Computed values

| Formula | System | Theory | Remark | Area share of the (10-10) faces [%] | Area share of the (0001) faces [%] | Area share of the (11-20) faces [%] |
|---|---|---|---|---|---|---|
| Wulff shape of wurtzite (P63mc) AlN | with water at a chemical potential of -1.5 eV from a free molecule's energy at 0 K, built from the faces (0001), (10-10), (11-20) | r2SCAN+rVV10 | not checked against measurements | 0.0 | 11 | 89 |